r2SCAN predicts that ZrTa2Nb6 (No. 12) has a density of states at the Fermi energy including spin-orbit interaction of 1.36 per eV per atom and a cohesion energy calculated with SO coupling of 6.49 eV per atom.
r2SCAN gives Zr8FeIr3 (No. 21) a density of states at the Fermi energy including spin-orbit interaction of 0.80 per eV per atom and a cohesion energy calculated with SO coupling of 6.25 eV per atom.